Computed values

hexagonal GaTe (uniaxially strained by +2.4% along [1-100]) was studied in rVV10, where its lowest optical-branch frequency at the BZ center (negative for an imaginary mode) equals 16.09 cm-1.
Within SevenNet-l3i5 (machine-learned potential), ZrTaIr2 (space group Pm) is found to have a lowest optical-branch frequency at the BZ center (negative for an imaginary mode) of 54.14 cm-1.
Within PET-OMAD-S (machine-learned potential), BaAuSi (space group Pmma) is found to have a lowest optical-branch frequency at the BZ center (negative for an imaginary mode) of 49.34 cm-1.
tetragonal Rb2CdF2Cl2 (space group I4/mmm) was studied in r2SCAN+D3(BJ), where its lowest optical-branch frequency at the BZ center (negative for an imaginary mode) equals 56.58 cm-1, its average electronic part of the relative permittivity equals 2.531, its n_avg (long-wavelength limit, mean over directions) equals 1.591 and its signed birefringence (nε − nω) equals 0.050.